At the r2SCAN level, Fe2Ni4SeS3 [Cm] shows a formation energy from the elements of -0.22 eV/atom.

According to r2SCAN+D3(BJ), W3VSe8 [Imm2, No. 44] has a formation energy from the elements of -0.65 eV/atom.